Within ωB97M-V/SMD//B3LYP-D4, F⁻-induced Y–O bond scission in the Y2O3 model cluster Y(OH)F(H2O)-OY(OH)2(H2O) in water (1 M etchant, 3 more waters treated explicitly, bond from the metal to the incoming group forms first) (remark: this method missed its lab check; the metal has fewer neighbors than in many solids, so may react far more easily than its film; the metal may hold too few waters; ωB97M-V's barriers on metals are below measured ones; forms with a further bridge, which can be much lower, were left out) is found to have an overall free-energy barrier ΔG‡ (25 °C, largest climb from the reactants or any earlier minimum) of 45.3 kJ mol⁻¹ and a log₁₀(k_TST/s⁻¹) per bond (25 °C, [etchant] = 1 M) of 4.8.
gaseous SiMe2(nPr) (name: dimethyl(propyl)silicon) was studied in r2SCAN-D4//ωB97X-D3(BJ) (remark: not checked against measurements), where its vertical ionisation energy (VIE) equals 7.13 eV, its adiabatic ionization energy (AIE) equals 6.09 eV, its vertical electron affinity equals 0.13 eV and its anion vertical electron detachment energy (VEDE) equals 1.30 eV.
Within ωB97M-V//ωB97X-D3(BJ), gaseous Hf(NEt2) (name: (diethylamido)hafnium) is found to have a lowest-energy spin multiplicity of 2.
a 3-atom Ir cluster on bare α-Al2O3(0001) (unreacted with the surface) was studied in PBEsol (remark: the same calculation in r2SCAN+rVV10 missed its lab check; the flat form isn't level), where its energy of the heaped or upright form less the flat-lying form equals 0.17 eV.
Within rev-vdW-DF2, the reaction tmeda* → CH3N(CH2)CH2CH2N(CH3)CH3* + H* on Co/Si-terminated CoSi(100) (tmeda: tetramethylethylenediamine) (remark: not checked against measurements) is found to have a reaction energy E_rxn, non-interacting separate adsorbates of 0.27 eV.
the CH3CH2C(O)CHCHCHC adsorbate on Ru(0001) was studied in rev-vdW-DF2, where its net charge of the adsorbed species by Bader analysis equals -1.06 e, its ΔWF on adsorption, 1.02 nm² per adsorbate equals -0.88 eV and its highest-frequency harmonic mode of the adsorbate equals 3053 cm-1.
Within PBEsol + Landauer transport, the bcc Mo(110) / Si-terminated fluorite NiSi2(111) junction (lower crystal first, 15:8 ratio of surface cells, max. strain 1.7%, 5° between close-packed directions of adjacent crystals) (remark: the same calculation in r2SCAN missed its lab check on sharp joins of pure metals; an idealized interface) is found to have an AR of 1.92 fΩ m², a mean electron reflection probability for incidence from the lower Mo of 74.3 %, a mean R for electrons entering the interface from the upper NiSi2 of 46.5 % and a Landauer conductance per unit area of 0.3145 ×10¹⁵ S/m².
MoCl5 adsorbed on a full inhibitor layer of ethanol (bound by EtOH + OH* → C2H5O* + H2O; 5.6 per nm²), less one molecule per cell, on Cu2O(100) with 5.6 bridging OH per 100 Å² (model for the native oxide on copper) (10 Pa gas pressure, 1.43 nm² cell) was studied in transition-state theory on r2SCAN+rVV10 (remark: not checked against measurements; with estimated vibrations), where its log10 of the equilibrium fractional coverage by the intact molecule at 400 °C, ignoring reactions equals -0.1.
The reaction SiHCl3(g) → SiHCl2* + Cl* (dissociative adsorption) at the two atoms of one dimer (bare Si and bare Si) on H-precovered Si(001)-(2×1), reaction site excepted, with one Ge atom in the subsurface directly under the site (2.36 nm² surface cell) was studied in transition-state theory on HSE06-D3(BJ)//r2SCAN+rVV10 (remark: r2SCAN+rVV10 missed its lab check on barriers), where its log10 of the reaction rate per free site in s⁻¹ from the gas at 1 Torr and 400 °C equals 3.3, its log10 of the reaction rate per free site in s⁻¹ from the gas at 1 Torr and 600 °C equals 2.9, its log10 of the reaction rate per free site in s⁻¹ from the gas at 1 Torr and 800 °C equals 2.6, its log10 of the reaction rate per free site in s⁻¹ from the gas at 1 Torr and 1000 °C equals 2.5, its log10 of the rate coefficient in s⁻¹ for crossing the barrier out of the adsorbed state at 400 °C equals 10.9 and its log10 of the rate coefficient in s⁻¹ for crossing the barrier out of the adsorbed state at 600 °C equals 11.1.
Within CCSD(T)//ωB97X-D3(BJ), the gas-phase dissociative electron attachment e⁻ + NHF2 → NF2 + H⁻ (remark: not checked against measurements) is found to have a 0 K thermochemical threshold energy of 2.40 eV.
Within CCSD(T)//ωB97X-D3(BJ), dissociative electron attachment to gas-phase GeH2F2 yielding H⁻ and GeHF2 (remark: not checked against measurements) is found to have a 0 K thermochemical threshold energy of 2.90 eV.
gaseous SiCl3(NEtMe) (name: trichloro(ethylmethylamino)silane) was studied in ωB97M-V without VV10//ωB97X-D3(BJ), where its dipole moment equals 2.64 D.